Computed values

Tricarbonyl(1,3-cyclohexadiene)ruthenium adsorbed on a full inhibitor layer of trimethoxy(propyl)silane (bound by Si(nPr)(OMe)3 + H* → SiC5H13O2* + CH4O; 2.8 per nm²) on amorphous SiO2 with 4.1 OH per nm² (1.45 nm² cell) was studied in optB88-vdW//r2SCAN+rVV10 (remark: not checked against measurements; one patch of a glass that a learned potential made; the slab has a lower form), where its molecular ΔE_ads (negative for binding) equals -0.78 eV.
Tetrakis(dimethylamido)hafnium adsorbed on a full inhibitor layer of 3-hexyne (bound by hexyne → C6H9* + ½ H2; 3.2 per nm²), less one molecule per cell, on bare Ru(0001) surface (simulation cell cross-section 1.57 nm²) was studied in optB88-vdW//r2SCAN+rVV10 (remark: not checked against measurements; a better pose may have been missed), where its molecular ΔE_ads (negative for binding) equals -0.84 eV.
MoCl5 adsorbed on a full inhibitor layer of benzotriazole (bound by benzotriazole + OH* → C6H4N3* + H2O; 3.6 per nm²) on amorphous Al₂O₃ film surface with an areal OH density of 7.2/nm² (simulation cell cross-section 1.11 nm²) was studied in HSE06-D3(BJ)//r2SCAN+rVV10 (remark: not checked against measurements; includes a rearrangement of the surface; one patch of a glass that a learned potential made; the slab has a lower form), where its molecular ΔE_ads (negative for binding) equals -0.71 eV.
Within RPBE//r2SCAN+rVV10, butanethiol adsorbed on bare W(110) surface (simulation cell cross-section 1.13 nm²) (remark: not checked against measurements) is found to have a molecular ΔE_ads (negative for binding) of -0.76 eV.
HfI4 adsorbed on a full inhibitor layer of (dimethylamino)trimethylsilane (bound by SiMe3(NMe2) + H* → SiC3H9* + C2H7N; 2.5 per nm²), less one molecule per cell, on amorphous HfO2 with 6.7 OH per nm² (1.19 nm² cell) was studied in optB88-vdW//r2SCAN+rVV10 (remark: not checked against measurements; includes a rearrangement of the surface; it binds more strongly between the inhibitors; one patch of a glass that a learned potential made), where its molecular ΔE_ads (negative for binding) equals -1.26 eV.
Within rev-vdW-DF2//r2SCAN+rVV10, chlorotrimethylsilane adsorbed on bare Cu(111) (0.88 nm² cell) (remark: this method missed its lab check on desorption) is found to have a molecular ΔE_ads (negative for binding) of -0.42 eV.
Bis(ethylcyclopentadienyl)ruthenium adsorbed on a full inhibitor layer of pivalic acid (bound by tBuCOOH + NH2* → C5H9O2* + NH3; 3.4 per nm²), less one molecule per cell, on amorphous Si₃N₄ with 4.3×10¹⁴ cm⁻² NH₂ and 4.3×10¹⁴ cm⁻² NH (simulation cell cross-section 1.16 nm²) was studied in HSE06-D3(BJ)//r2SCAN+rVV10 (remark: not checked against measurements; one patch of a glass that a learned potential made; the slab has a lower form), where its molecular ΔE_ads (negative for binding) equals -0.85 eV.
Within rev-vdW-DF2//r2SCAN+rVV10, WF6 adsorbed on a full inhibitor layer of bis(dimethylamino)dimethylsilane (bound by SiMe2(NMe2)2 → SiC4H12N* + C2H6N*; 1.1 per nm²) on TiN(100) (clean surface) (simulation cell cross-section 1.78 nm²) (remark: not checked against measurements) is found to have a molecular ΔE_ads (negative for binding) of -2.68 eV.
MoOF4 adsorbed on a full inhibitor layer of acetylacetone (enol) (bound by Hacac → C5H7O2* + ½ H2; 3.3 per nm²) on bare Mo(110) surface (simulation cell cross-section 1.54 nm²) was studied in rev-vdW-DF2//r2SCAN+rVV10 (remark: not checked against measurements; the adsorbed precursor is ionized, so this holds only at about one per cell), where its molecular ΔE_ads (negative for binding) equals -1.09 eV.